Calculated properties

Calculations on a substitutional Pb impurity at the Zn site (Pb_Zn) in ZnO (zinc(II) oxide) (N_defect = 1E+20 cm-3, zero defect charge) with PBEsol (partly with r2SCAN force constants) + T-matrix and Boltzmann transport (remark: the same calculation in r2SCAN missed its lab check; the longest shear waves are probably too slow) yield an average phonon-defect relaxation rate 1/τ at 0.5 THz, mass mismatch only of 0.065 ns⁻¹ and an average phonon-defect relaxation rate 1/τ at 1 THz, mass mismatch only of 1.4 ns⁻¹.

Calculations on the reaction SiH3Cl* → SiH2Cl* + H* on Si-terminated CoSi2(111) precovered with 2.7 Me-amd per nm² (1.49 nm² cell, Me-amd: N,N'-dimethylacetamidinate) with harmonic transition-state theory on RPBE//rev-vdW-DF2 (remark: the layer rearranges into a lower form than its reference; the layer has a lower arrangement that the search missed; DFT didn't follow the whole path) yield a log10 of the reverse rate constant in s⁻¹ at 300 °C, per site at unit coverages of 2.7.

With harmonic transition-state theory on rev-vdW-DF2, we obtain for the reaction AlH3(N(CH3)3)* → AlH2(N(CH3)3)* + H* on Ir(111) precovered with 3.1 acac per nm² (1.61 nm² cell, acac: acetylacetonate) (remark: this method missed its lab check on clean surfaces' barriers; the layer has a lower arrangement that the search missed; the layer rearranges into a higher form than its reference, and a lower one may exist; the search may have missed a lower arrangement of the layer; any barrier to entering the layer is left out; may be too fast, as any rise to the separated fragments isn't counted) a log10(s_r) at 300 °C, with s_r the reactive sticking coefficient without blocking by the layer of 0.0.

With HSE06, we obtain for substitutional Cu (Cu_Ge) in Ge (germanium) (at the measured lattice, charge -2, spin 1/2, about Cs symmetry, nucleus: Cu with 4 Ge at 2.30 to 2.35 Å, part of the defect, 2.35 Å from the atom with the most spin) (remark: probably depends on the cell's size; sensitive to the k-mesh) a Voronoi spin population of the atom of 0.166 electrons, a l = 0 projected spin population in the atom's PAW sphere of -0.001 electrons, a PAW-sphere p spin population of the atom of 0.024 electrons and an integrated d spin density inside the atomic PAW sphere of 0.074 electrons.

Calculations on the etch step (*O)SiF3 + ClF3(g) → *OClF2 + SiF4(g) (ClF3 breaking the last Si-O back bond; once the site has reacted with 2 HF) on α-cristobalite SiO2(101) with 4.9 single silanols per nm² (1.63 nm² cell) with r2SCAN+rVV10 yield a zero-point energy correction to the adsorption energy prior to reaction of 0.03 eV and a ZPE(separated products) − ZPE(separated reactants) of 0.00 eV.

With r2SCAN molecular dynamics, we obtain for the S PKA in MoS₂ (molybdenum disulphide) (2H, bonded to 3 Mo, 150 atoms at 0 K, r2SCAN+rVV10 lattice, kick [-0.11 -0.89 1 -0.55], 104° off bond, 1.1 Å impact parameter with the S atom 4.7 Å ahead) a maximum kinetic energy of any atom other than the PKA at a recoil energy of 6.91 eV of 1.2 eV, a maximum kinetic energy of any atom other than the PKA at a recoil energy of 8.29 eV of 1.3 eV, a maximum kinetic energy of any atom other than the PKA at a recoil energy of 9.95 eV of 0.8 eV, a maximum kinetic energy of any atom other than the PKA at a recoil energy of 11.9 eV of 0.8 eV, a maximum kinetic energy of any atom other than the PKA at a recoil energy of 13.1 eV of 1.2 eV and a maximum kinetic energy of any atom other than the PKA at a recoil energy of 14.3 eV of 1.6 eV.

Calculations on an O atom (bonded to 4 In; 3.06 Å from the defect) at an O vacancy (charge 0; the missing O was bonded to 4 In; nearest metals In at 1.9 Å, In at 2.3 Å, In at 2.5 Å, In at 2.7 Å and Zn at 3.1 Å) in indium zinc oxide (amorphous, 5 In per 1 Zn) with r²SCAN (remark: not checked against measurements; a learned potential made the glass; it may ionize in a larger cell; with the core hole its sign may differ) yield an initial-state O 1s core-level shift (CLS) from the mean O binding energy in the defect-free film of 0.17 eV and an O 1s binding energy shift without final-state effects, relative to the same atom in the absence of the defect of -0.12 eV.

With HSE06, we obtain for Fe_Ga defect near the interface between amorphous Al₂O₃ and the amorphous InGaZnO₄ beneath it (z = 0.4 Å into a-InGaZnO₄ (z = 0 at interface 2), bonding neighbors: 5 O) (remark: one site in one model; shallow levels aren't counted) a q(E_F = E_VBM), a-InGaZnO₄ of 1 e and a stable defect charge for the Fermi level at the bottom of the conduction band of amorphous InGaZnO₄ of 0.00 e.

With PBE0-D3(BJ)//ωB97X-D3(BJ), we obtain for the product-complex minimum on the gas-phase potential energy surface for the protolysis ZrHF₃ + H₂ → ZrH₂F₂ + HF (S = 0) (remark: not checked against measurements) an enthalpy minus the summed enthalpies of the isolated reactants, all at 298 K of 183.7 kJ/mol.

Calculations on an O atom (neighbours In at 2.06 Å (which has 5 O), In at 2.10 Å (5 O), In at 2.17 Å (5 O); 2.94 Å from the defect) at interstitial H (charge -1; as H on metal; nearest metals In at 1.8 Å, In at 2.0 Å, Ga at 3.1 Å, Ga at 3.5 Å and Ga at 3.7 Å) in indium gallium oxide (amorphous, 1 In per 1 Ga) with r²SCAN (remark: such values missed their lab check; a learned potential made the glass; usually not the lowest form at this charge) yield a C_Q(¹⁷O) of 3.77 MHz and an electric-field-gradient (EFG) asymmetry η of 0.62.

With CCSD(T)//ωB97X-D3(BJ), we obtain for the gas-phase dissociative ionization e⁻ + Te(SMe)2 → Te(SMe) + SMe⁺ (rearranged) + 2 e⁻ (remark: not checked against measurements) an E_th (thermochemical, 0 K) of 9.99 eV.

Calculations on CH₃* dissociating into CH₂* and H* on Al/Sc-terminated Al₃Sc (111) precovered with 8.6 CH₃ per square nanometre (periodic surface cell of 1.16 square nanometres) with r2SCAN+rVV10//rev-vdW-DF2 (remark: not checked against measurements) yield a reaction energy for separately adsorbed reactants and products of 0.02 eV.

With PBEsol on HSE06 geometries, we obtain for the Hf–Ge complex (Hf_Al–Ge_Al) in AlN (aluminum nitride) (charge -1, spin 1/2, about Cs symmetry, nucleus: Ge with 3 N at 1.99 to 2.00 Å and 1 Hf at 2.59 Å, part of the defect, 2.59 Å from the atom with the most spin) (remark: the isotropic part lacks core polarization) a ⁷³Ge Fermi contact hyperfine interaction of 51.7 MHz and a ⁷³Ge axial hyperfine parameter b (defined by A∥ = a + 2b) of -5.63 MHz.

With transition-state theory on r2SCAN+rVV10, we obtain for the reaction Si-O + H2 → Si-H + H-O of one molecule with one Si-O bond in vitreous La₂Si₂O₇ (one representative site: d(Si–O) = 1.61 Å, attacked Si neighbors 4 O, leaving O neighbors 1 Si + 2 La, ∠Si–O–X = 95°, 139° from this bond) (remark: not checked against measurements; a learned potential made the glass; other bonds change too; may be several orders of magnitude too high; the search is unsure in glasses with a metal; includes the molecule's move from another atom, where it may react more easily; the attacked bond doesn't fully break; no tunnelling or back reaction) a common logarithm of the rate constant in s⁻¹ at T = 25 °C, given a molecule neighboring the bond of -25.1.

Calculations on a surface Ti atom (bonded to H and 8 Si, and to Se of the adsorbate; level with the adsorbate-free surface's top heavy atom) beside reacted H2Se (split into HSe (on Si and Ti) and H (on Si and Ti)) on TiSi₂(001) (Strukturbericht C54, clean surface) (surface coverage 0.64 nm⁻²) with r2SCAN ΔSCF on r2SCAN+rVV10 geometries (remark: its lab check passed, but had no case like this; the thin slab distorts; the surface is metastable, as it has a lower form; its calibration, in a metal, may not carry over; other products may be lower) yield a binding energy of the Ti 2p3/2 photoemission line (zero at the Fermi level, calibrated using one measured line) of 453.98 eV.

Calculations on the acid–base equilibrium [Zr(C₃H₃O₄)(OH)(H₂O)₄]²⁺ ⇌ H⁺ + [Zr(C₃H₂O₄)(OH)(H₂O)₄]⁺ in aqueous medium (ligand, in any protonation state: malonate) with ωB97M-V/SMD//B3LYP-D4 with no outer waters and a literature proton hydration energy (remark: this method missed its lab check; the method's mean absolute error on like measurements is 4.1 log units) yield an ionisation constant pKa at 25 °C of -6.0 and a standard molar Gibbs energy of reaction at 25 °C of -34.0 kJ/mol.

Calculations on the saddle-point configuration for an inward S hop at the Ru(101̄1) surface (1.5 S atoms/nm², between the most stable surface site and the most stable site 2.15–4.3 Å below the surface) with rev-vdW-DF2 (remark: the saddle leads to a state with a displaced host atom) yield a maximal displacement magnitude among host atoms of 2.61 Å and a host deformation energy of 4.93 eV.

Calculations on Ni diffusing interstitially in orthorhombic RhSi (rhodium silicide) in Pnma (cell setting with b < a < c) with optB86b-vdW on r2SCAN geometries (remark: not checked against measurements) yield an E_m along [010] of 1.64 eV, an activation energy for migration in three dimensions of 2.50 eV and a solution energy at the highest saddle point, relative to bulk Ni of 2.81 eV.

With LAK with a full core hole on r2SCAN geometries, we obtain for an O atom (neighbours In at 2.08 Å (which has 5 O), In at 2.22 Å (5 O), In at 2.25 Å (5 O), In at 2.36 Å (6 O)) in amorphous InGaZnO_x (In/Ga/Zn molar ratio 10/1/1) (no defects, quench #5, broadening = 1 eV, energy calibrated to expt. ZnO peak) (remark: such values missed their lab check; a learned potential made the glass) an oxygen K-edge XAS onset (0.25 Mb cross-section threshold) of 531.28 eV, an intensity-weighted mean energy of the O K-edge absorption (528–548 eV) of 538.04 eV, a position of the 1st of 3 absorption peaks at the O K edge of 533.2 eV, an O K-edge photoabsorption peak location (no. 2 of 3) of 536.8 eV and an energy of the 3rd of 3 peaks in the O K-edge XAS spectrum of 540.2 eV.

With r²SCAN, we obtain for Mg on Si's site next to N on C's site in 4H-SiC in P63mc (in its lowest form at each charge) (remark: not checked against measurements) a lowest principal value of the defect elastic dipole, q = -1, Fermi energy at the valence-band maximum (expansion positive) of 5.0 eV, a middle of the three eigenvalues of the elastic dipole P, charge state q = -1, Fermi level pinned at the VBM, P > 0 for expansion of 5.8 eV and a highest principal component of the elastic dipole tensor, P_max (charge state -1, Fermi level at the valence band maximum, positive for expansion of the host) of 7.7 eV.

Calculations on the reaction O-H* + GaMe3 → O-GaMe2* + CH4 (first ligand exchange) on hydroxylated α-Al₂O₃(0001) (5.1 terminal OH nm⁻², 5.1 bridging OH nm⁻²) (computational cell spanning 1.37 nm^2) with rev-vdW-DF2//r2SCAN+rVV10 (remark: not checked against measurements) yield an energy of adsorption of the unreacted species (exothermic taken as negative) of -0.75 eV, an overall reaction energy ΔE (isolated reactants → isolated products) of -1.89 eV, a ΔE_rxn (separated reactants → separated products, best site found) of -2.07 eV and a ΔE (separated reactants → adsorbed products, before desorption) of -1.84 eV.

Calculations on the Nb–C complex (Nb_Hf–C_O) in monoclinic hafnia in P2₁/c (charge -1, on the O site with 4 Hf at 2.14 to 2.25 Å, atom: C with 1 Nb at 1.92 Å and 3 Hf at 2.20 to 2.25 Å, part of the defect) with r2SCAN ΔSCF (remark: such values missed their lab check) yield a C 1s core-level binding energy shift relative to interstitial C in charge state +4 of -11.37 eV, a C 1s initial-state CLS vs. C_i (q = +4) of -9.84 eV and a C 1s XPS shift due to final-state effects (referenced to interstitial carbon in the +4 charge state) of -1.53 eV.

Calculations on MoO₂Br₂(ads) → MoOBr₂(ads) + O(ads) on Mo(321) at a B precoverage of 16.2 nm⁻² (periodic surface cell of 1.11 square nanometres) with r2SCAN+rVV10//rev-vdW-DF2 (remark: the same calculation in rev-vdW-DF2 missed its lab check on clean surfaces' barriers; it may split as it lands; the barrier may be too high, as the path starts above the reactants' lowest state; the surface itself rearranges; the layer rearranges into a higher form than its reference, and a lower one may exist; the search may have missed a lower arrangement of the layer; a lower path, on which other bonds change too, may exist; further bonds break past the saddle) yield a reaction barrier measured from the adsorbed reactant of 0.87 eV.

Calculations on randomly distributed Hf_Al substitutional defects in cubic RuAl (ruthenium aluminide) in Pm3̄m (Al-site fraction 6%, overall site fraction 2.8/100, no phonons, direction-averaged) with LDA + Kubo-Greenwood on PBEsol geometries yield a residual electrical resistivity of 11.1 μΩ-cm and a residual resistivity per unit defect concentration of 3.9 μΩ cm per % of sites.

Calculations on the reaction Si-N + HCl → Si-Cl + H-N of one molecule with one Si-N bond in vitreous Si₄O₅N₂ (at one 1.75 Å bond picked for a low transition state, with the attacked Si bonded to 2 O and 2 N, and the leaving N to 3 Si at angles of 115° and 129° to the bond, with the molecule beside it, before it reacts) with r2SCAN+rVV10 (remark: a learned potential made the glass) yield a separation between the Si under attack and the departing N of 1.75 Å, an interatomic distance from the attacked Si center to the Cl of the reacting molecule of 3.56 Å, a separation between the incoming molecule's Cl and the transferred H of 1.30 Å and a N···H distance (leaving atom to transferred atom) of 3.79 Å.

With optB86b-vdW on r2SCAN geometries, we obtain for Ta on Ti's site in TiSi in Pnma (remark: not checked against measurements) a Ta impurity formation energy, referenced to bulk Ta and bulk Ti of 0.55 eV.

With RPBE//rev-vdW-DF2, we obtain for the rhodium (100) surface with adsorbed BH (periodic surface cell of 1.16 square nanometres) an integral formation energy per adsorbate at 0.9 nm⁻², BH₃(g)/H₂(g) references of -2.07 eV, an integral formation energy per adsorbate at 2.6 nm⁻², BH₃(g)/H₂(g) references of -2.02 eV, an integral formation energy per adsorbate at 5.2 nm⁻², BH₃(g)/H₂(g) references of -1.98 eV, an integral formation energy per adsorbate at 7.7 nm⁻², BH₃(g)/H₂(g) references of -1.92 eV, an integral formation energy per adsorbate at 10.3 nm⁻², BH₃(g)/H₂(g) references of -1.82 eV and an integral formation energy per adsorbate at 13.8 nm⁻², BH₃(g)/H₂(g) references of -1.72 eV.

Calculations on wurtzite AlN with Mg on 8.33% of the cation sites and Hf on 8.33% of the cation sites ((0001) film at +1% biaxial strain, one quasi-random Al40Mg4Hf4N48 cell, lowest unconstrained path found for polarization reversal in 48 formula units) with r²SCAN (remark: not checked against measurements) yield a barrier height for polarization switching of 74.5 meV per formula unit.

Calculations on a substitutional Zn impurity at the Ti site (Zn_Ti) in anatase titania in I4₁/amd (total spin moment of 2 μB in the +2 charge state and 1 μB in the +1 charge state) with DD-r2SCAN (remark: the same atoms are lower as another defect) yield a ΔQ in the one-dimensional configuration coordinate diagram (+2/+1) of 2.30 amu^½ Å and a largest shift in atomic position between the relaxed +2 and +1 charge states of 0.17 Å.

Calculations on the Ga–Au complex (Ga_Si–Au_Si) in Si (silicon) (charge 0, spin 1, about C3v symmetry, nucleus: Si with 4 Si at 2.34 to 2.36 Å, 3.91 Å from the atom with the most spin, mean of 6 alike) with HSE06 (remark: the ground state is unsure; the isotropic part lacks core polarization) yield a smallest-magnitude principal value of the ²⁹Si hyperfine tensor of -1.90 MHz, an intermediate-magnitude principal value of the ²⁹Si hyperfine tensor of -2.13 MHz and a largest-magnitude principal value of the ²⁹Si hyperfine tensor of -7.94 MHz.

Calculations on B diffusing interstitially in tetragonal IrO₂ (iridium dioxide) in P4₂/mnm with RPBE on rescaled r2SCAN geometries (remark: not checked against measurements) yield a classical migration barrier in the [001] direction (no zero-point correction) of 1.40 eV and a migration energy E_m along [001] including r2SCAN ZPE of 1.37 eV.

With r²SCAN, we obtain for (Ga, P)-codoped t-Hf₀.₅Zr₀.₅O₂ (P42/nmc) with dopants on 3.12% and 3.12% of cation sites, respectively (0 GPa, Hf₁₅Zr₁₅GaPO₆₄ quasirandom supercell, single configuration) (remark: the same calculation in r2SCAN+rVV10 missed its lab check) an energy relative to the polar orthorhombic Pca2_1 phase of -24.5 meV per formula unit.